diffusion of the Co self-interstitial along the coincidence interface of CoAl(110) with Si-terminated 3C-SiC(111), 8:11 lattice match, 12.4° rotation, strains of 3.1% and -3.3% in SiC; PBEsol (remark: the same calculation in r2SCAN missed its lab check; an idealized interface; not relaxed in its magnetic state; the interface was relaxed in a higher electronic state); segregation energy referenced to the identical defect in bulk CoAl (negative values favor segregation): -4.78 eV